Calculated properties

PBE+D3(BJ) predicts that YTaBr5Cl3 (P1) has a mean nearest-neighbour distance of Br of 2.590 Å.
PBE+D3(BJ) predicts that HfZrBr8 (P2) has a mean nearest-neighbour distance of Br of 2.561 Å.
PBE+D3(BJ) gives TaYBr7Cl (P1, No. 1) a mean nearest-neighbour distance of Br of 2.562 Å.
PBE+D3(BJ) gives ZrBr3Cl (P1, No. 1) a mean nearest-neighbour distance of Br of 2.566 Å.